DFT results

rev-vdW-DF2 predicts that ordered AlSe0.875S0.125 (Pm) has a cell volume per atom of 24.7 A^3/atom.
PBE predicts that Tl2TiF6 (P-3m1) has a cell volume per atom of 17.5 A^3/atom.
PET-OMat-S (machine-learned potential) predicts that ordered In0.5Ga1.5O3 (Cm) (+0.5% biaxial strain in the (010) plane) has a cell volume per atom of 12.4 A^3/atom.
rev-vdW-DF2 gives ordered W0.5Mo0.5Te2 (P-3m1) a cell volume per atom of 25.6 A^3/atom.